First-principles data

| crystal | space group | functional | remark | enthalpy of mixing ΔH<sub>mix</sub> from the P21/m end members PbSnSSe and PbSnTeSe [meV atom⁻¹] |
|---|---|---|---|---|
| ordered PbSnTe<sub>0.5</sub>S<sub>0.5</sub>Se | Pm, no. 6 | DFT (LDA) | doubtful: it includes the strain energy of another functional's geometry | 24.76 |